Calculated properties

compound & symmetry & case & method & remark & result \\
\hline
SrYPt2P2 & P-3m1 & neutral yttrium vacancy, cell size N_atoms = 24 & r²SCAN+SOC & - & N(E) within ~0.4 eV of E_F 0.511 states/eV per atom \\
Ta2S3 & P6_322 & - & r²SCAN & - & N(E) within ~0.4 eV of E_F 0.445 states/eV per atom \\
V2Nb2C3Si & P3m1 & - & HISS & - & N(E) within ~0.4 eV of E_F 0.399 states/eV per atom \\
Zr3Ta2AlC2 & P3m1 & neutral Zr vacancy (site 3 of 3), 32-atom cell & HSE06 & - & N(E) within ~0.4 eV of E_F 0.473 states/eV per atom \\
TiAu2 & I4/mmm & tungsten substituting for titanium, 1/9 substitution & WC & - & N(E) within ~0.4 eV of E_F 0.746 states/eV per atom; DOS spin polarization near E_F 20.47 %; net magnetic moment of the simulation cell (spin only) 2.959 μB; largest single-site spin moment (m_max) 0.380 μB \\
Ir6Rh6Ti3Al & Fmm2 & - & vdW-DF3-opt1 & - & N(E) within ~0.4 eV of E_F 0.834 states/eV per atom \\
Y2Ir3Ga & R-3m & neutral gallium vacancy, cell size N_atoms = 24 & r²SCAN-L & doubtful: the average over energy may be far from the value at the Fermi level itself, and can even change the other way & N(E) within ~0.4 eV of E_F 0.669 states/eV per atom \\
Pt7In3 & P-1 & - & WC & - & N(E) within ~0.4 eV of E_F 0.537 states/eV per atom \\
CrAg3Se4 & P-43m & Hg substituting for Ag, 1 in 12 & GGA-PBEsol & - & N(E) within ~0.4 eV of E_F 0.406 states/eV per atom; DOS spin polarization near E_F 60.12 %; net magnetic moment of the simulation cell (spin only) 5.098 μB; largest single-site spin moment (m_max) 1.763 μB \\
Y3PBi2 & P-3m1 & neutral phosphorus vacancy, cell size N_atoms = 24 & rMS-RPBEl & - & N(E) within ~0.4 eV of E_F 0.301 states/eV per atom \\
FeCoAl & P3m1 & neutral iron-on-cobalt antisite defect (14-fold site), cell size N_atoms = 36 & MS-PBEl & - & N(E) within ~0.4 eV of E_F 0.646 states/eV per atom; DOS spin polarization near E_F -17.94 %; net magnetic moment of the simulation cell (spin only) 36.7 μB; largest single-site spin moment (m_max) 2.648 μB \\
Pt9In2Bi & P4/mmm & - & r²SCAN & - & N(E) within ~0.4 eV of E_F 0.478 states/eV per atom \\